First-principles data

When TlPbHgCl5 (C2/c) is calculated with r2SCAN+rVV10, the Hg NQCC (absolute value) is 104 MHz and the Hg NQR frequency ν_NQR (highest line) is 53.4 MHz.
We ran r²SCAN on TiSn(PO4)2 (P21/m) and found that its rms displacement of Ti along the a axis at 298 K is 0.080 Å, its rms displacement of Ti along the b axis at 298 K is 0.074 Å, its u_rms,∥c(Ti, 298 K) is 0.081 Å, its rms displacement of Sn along the a axis at 298 K is 0.100 Å, its rms displacement of Sn along the b axis at 298 K is 0.085 Å and its u_rms,∥c(Sn, 298 K) is 0.117 Å.
When 193Ir Mössbauer spectroscopy of Ga3IrLa2 (Fmmm, orthorhombic) is calculated with r²SCAN, the iridium quadrupole splitting Δ is 6.96 mm/s, the principal component of the electric field gradient at the iridium site is 45.1 ×10²¹ V/m² and the EFG asymmetry parameter η at the Ir site is 0.02.
When LiAg2PbF8 (P1) is calculated with r2SCAN shifted to the HSE06 gap, the n (λ = 589 nm, E at 14° to c) is 1.18, the n (λ = 589 nm, E at 33° to b) is 1.48 and the refractive index at 589 nm for light polarized at 22° to a is 1.70.
When silver(I) cyanate (P2_1/m, monoclinic) is calculated with r2SCAN+rVV10, the average phonon frequency is 497 1/cm, the ΘD from the first moment of the phonon DOS is 954 K, the maximum phonon gap is 860 1/cm, the zero-point energy correction is 92.5 meV per atom and the specific heat at constant volume at 298 K is 0.477 J/g·K.
We ran r2SCAN with HSE06 band edges on a Fe dopant on a Hf site in hafnium zirconate (Cmmm, orthorhombic) (at the chemical potential limit most favorable to the defect) and found that its formation energy with the Fermi level at midgap is 0.28 eV.
We ran r2SCAN+rVV10 on Ba4Se3 (R-3m, rhombohedral) and found that its barium 5d density of states at the Fermi energy per eV per barium atom is 0.39 and its selenium 4p density of states at the Fermi energy per eV per selenium atom is 0.020.
We ran HSE06+SOC on trisilver arsenate (C2/c, monoclinic) and found that its thermoelectric power of the undoped crystal along its lowest-resistivity direction at 600 K is -754 μV K⁻¹, its intrinsic thermopower along the second most conductive direction at 600 K is -736 μV K⁻¹ and its S (undoped, third-best conducting axis, 600 K) is -718 μV K⁻¹.
We ran r²SCAN on 197Au Mössbauer spectroscopy of ZnAu2La3 (Cmmm, orthorhombic) and found that its gold quadrupole splitting Δ is -0.65 mm/s, its principal component of the electric field gradient at the gold site is -5.83 ×10²¹ V/m² and its EFG asymmetry parameter η at the Au site is 0.57.
We ran r2SCAN+SOC on holes in MgCuYTe3 (P2_1/m, monoclinic) (remark: The undoped crystal's own electrons and holes change the coefficient by 10 μV/K or more up to 10¹⁸ per cm³ at 600 K and up to 10¹⁹ at 900 K, and the second set's often at heavier doping and lower temperature too. Those values hang on the gap, and on giving electrons and holes the same relaxation time. r2SCAN usually makes a gap too narrow. HSE06 gives these bands a gap of 0.88 eV) and found that its 300 K Seebeck coefficient when doped to 1e+21 carriers per cubic centimeter is -1 μV K⁻¹.
We ran HSE06+SOC on In0.3125Al0.6875N/GaN on In0.3125Al0.6875N(10−10) (remark: the electron barrier from the first layer into the second missed its lab check) and found that its conduction-band offset (second layer minus the first layer) is 0.136 eV.
When holes in AlRh5Sc2B2 (P4/mbm, tetragonal) is calculated with r2SCAN+SOC (remark: The undoped crystal's own electrons and holes change the coefficient by 10 μV/K or more up to 10²¹ per cm³ at 300 K, up to 10²¹ at 600 K and up to 10²¹ at 900 K, and the second set's often at heavier doping and lower temperature too. Those values hang on the overlap, and on giving electrons and holes the same relaxation time. r2SCAN can close a real gap), the 600 K Seebeck coefficient when doped to 1e+21 carriers per cubic centimeter is 35 μV K⁻¹.
When Ta4Sr3O12 (Im-3, cubic) is calculated with r²SCAN, the solar absorptivity of the opaque material is 47 % and the visible transmittance T_vis at a film thickness of 10 nm is 98 %.
We ran r²SCAN on SrCa2Al2 (C2/m) and found that its occupation n_3p per Al atom is 3.1 and its aluminum 3p band centre (filled states only, Fermi level at zero) is -1.59 eV.
We ran r2SCAN+rVV10 on CuNbO3 (021) (C2/m) on top of SiC2N4 (111) (Pn-3m) and found that its interfacial work of separation is 0.82 J/m2.
When holes in PdDy2BaO5 (P4/mbm, tetragonal) is calculated with HSE06, the 300 K Seebeck coefficient when doped to 1e+18 carriers per cubic centimeter is 713 μV K⁻¹, the 300 K Seebeck coefficient when doped to 1e+19 carriers per cubic centimeter is 515 μV K⁻¹, the 300 K Seebeck coefficient when doped to 1e+20 carriers per cubic centimeter is 327 μV K⁻¹ and the 300 K Seebeck coefficient when doped to 1e+21 carriers per cubic centimeter is 171 μV K⁻¹.
When InAu4Mg3 (P4/mmm, tetragonal) is calculated with r²SCAN, the principal component of the electric field gradient at the gold site is 1.34 ×10²¹ V/m², the EFG asymmetry parameter η at the Au site is 0.27, the Au NQCC (absolute value) is 17.7 MHz and the Au NQR frequency ν_NQR (highest line) is 8.97 MHz.
We ran HSE06 on a Sb dopant on a Ga site in zinc-blende gallium monoarsenide (F-43m, cubic) and found that its spectral width of the emission at room temperature (h⁺ capture, initial q = +1) is 0.29 eV.
When NiMnAs2 (Pmn2_1, orthorhombic) is calculated with r²SCAN, the stiffness coefficient c13 is 28.3 GPa and the stiffness coefficient c33 is 102 GPa.
When holes in Pb3La5P (P6_3/mcm, hexagonal) is calculated with r2SCAN+SOC (remark: The undoped crystal's own electrons and holes change the coefficient by 10 μV/K or more up to 10²⁰ per cm³ at 300 K, up to 10²¹ at 600 K and up to 10²¹ at 900 K, and the second set's often at heavier doping and lower temperature too. Those values, of which some even have their sign reversed, hang on the gap, and on giving electrons and holes the same relaxation time. r2SCAN can close a real gap), the 300 K Seebeck coefficient when doped to 1e+18 carriers per cubic centimeter is -47 μV K⁻¹ and the 300 K Seebeck coefficient when doped to 1e+19 carriers per cubic centimeter is -37 μV K⁻¹.
We ran r²SCAN on Pt4SrB (P6/mmm, hexagonal) and found that its principal component of the electric field gradient at the boron site is -0.29 ×10²¹ V/m², its B NQCC (absolute value) is 0.282 MHz and its B NQR frequency ν_NQR (highest line) is 0.141 MHz.
We ran r2SCAN+rVV10 on PdSb2 (100) (Pa-3) on top of TaN (11-20) (P-62m) and found that its contact potential difference Φ(film) − Φ(substrate) is -0.58 eV.
When Cu2SrO2 (I4_1/amd, tetragonal) is calculated with GW (G₀W₀@r2SCAN), the calculated band gap is 3.25 eV. When it is measured, the band gap is 3.3 eV (298 K).
When AuPuAs2 (P4/nmm, tetragonal) is calculated with r²SCAN, the principal component of the electric field gradient at the gold site is 1.89 ×10²¹ V/m², the EFG asymmetry parameter η at the Au site is 0.00, the Au NQCC (absolute value) is 25.0 MHz and the Au NQR frequency ν_NQR (highest line) is 12.5 MHz.
We ran r²SCAN on Au2MgF8 (P2_1/c, monoclinic) and found that its Au NQCC (absolute value) is 340 MHz and its Au NQR frequency ν_NQR (highest line) is 170 MHz.
When Cs3RbOs2O8 (P-3m1) is calculated with r²SCAN, the Os NQCC (absolute value) is 43.3 MHz and the Os NQR frequency ν_NQR (highest line) is 21.7 MHz.
We ran r2SCAN+SOC on GaMnSe3 (C2/m, monoclinic) and found that its Mn orbital moment for magnetization along [1 0 −0.29] is 0.023 μ_B and its Mn orbital moment for magnetization along [0.24 0 1] is 0.019 μ_B.
We ran r2SCAN with HSE06 band edges on interstitial Al in GaAlP2 (P-4m2) (in the growth that favours it most) (remark: further charges may be stable) and found that its formation energy with the Fermi level at midgap is 2.95 eV.
We ran r2SCAN+SOC on La2TiVO6 (P21/c) and found that its magneto-crystalline anisotropy energy density K_MCA is 0.0068 MJ/m³ and its E_MAE is 0.0052 meV per magnetic atom.
We ran r2SCAN+U on Y3Al3Cr2O12 (Ia-3d) (at 300 K) and found that its frequency at 50% cumulative lattice thermal conductivity for 100 nm grains is 84 1/cm and its frequency at 90% cumulative lattice thermal conductivity for 100 nm grains is 266 1/cm.
When 197Au Mössbauer spectroscopy of AuPtLa4 (P2_1/m, monoclinic) is calculated with r²SCAN, the gold quadrupole splitting Δ is 3.22 mm/s, the principal component of the electric field gradient at the gold site is 29.4 ×10²¹ V/m² and the EFG asymmetry parameter η at the Au site is 0.43.
When Sb vacancy in CaCuSb (P63/mmc) is calculated with HSE06 (remark: further charges may be stable), the (2−/−) double acceptor level above the valence band is 0.20 eV and the (2−/−) double acceptor level below the conduction band is 0.09 eV.